DFT results

At the PBEsol level, the band of the antisymmetric C-H stretch of CH3 bonded to Si (2 modes per cell) at the reacting site after the step SiH3CH3(g) → SiH2CH3* + H* (at an adatom and the nearest rest atom (bare Si and bare Si)) on clean Si(111)-2×2 with adatoms (1.5 nm² cell) (remark: the product may have lower forms) shows a harmonic freq. (intensity-weighted avg.) of 3034 cm^-1.